Task: estimate the DD-PBE0 on HSE06 geometries result for Ag on In's site in bixbyite In2O3 in Ia-3 (charge +1, spin 1/2, on the In site with 6 O at a mean 2.18 Å, about Ci symmetry, nucleus: In with 6 O at 2.13 to 2.22 Å, 3.87 Å from the atom with the most spin, mean of 2 alike) (remark: the sign means little, as η is near 1).
Answer: ¹¹⁵In nuclear quadrupole coupling constant -107 MHz

Task: estimate the PBEsol on HSE06 geometries result for a $\mathrm{Au_{Ga}}$ center in InGaZnO$_4$ (indium gallium zinc oxide) in P2/m (Ga and Zn ordered in rows, charge -1, spin 1/2, about Cs symmetry, nucleus: In with 6 O at 2.15 to 2.22 Å, 3.64 Å from the atom with the most spin, mean of 2 alike).
Answer: ¹¹⁵In nuclear quadrupole coupling constant 158 MHz and integrated spin magnetization in the atom's Voronoi volume 0.001 electrons